{"formula": "Ge", "case": "interstitial Zn atom, in its lowest form at each charge", "xc": "HSE06", "one third of the trace of the isotropic elastic dipole tensor, Tr(P)/3, in the +1 charge state with the Fermi energy at the valence-band edge (positive if the defect expands the lattice) [eV]": 8.0}
{"formula": "diamond cubic Si", "sg": "Fd-3m", "case": "Rh on Si's site, in its lowest form at each charge", "xc": "r2SCAN", "one third of the trace of the isotropic elastic dipole tensor, Tr(P)/3, in the +1 charge state with the Fermi energy at the valence-band edge (positive if the defect expands the lattice) [eV]": -1.9}